formula, space group, case, theory, remark, vertical photoionization energy for electron emission from charge state -1 [eV]
monoclinic HfO2, P21/c, "interstitial H next to interstitial H, net spin 0 μB at charge 0 and 1 μB at charge -1", DFT-r2SCAN, one charge is never the lowest (negative U); one charge would lose its carrier to a band; such energies were too low in their lab check, 1.35